Simulation summary

With r2SCAN+rVV10, we obtain for a CdBr2/GeSe heterobilayer an interlayer binding energy of 13.1 meV/Å², an interlayer separation of 3.44 Å and an interfacial dipole shift of -0.101 eV.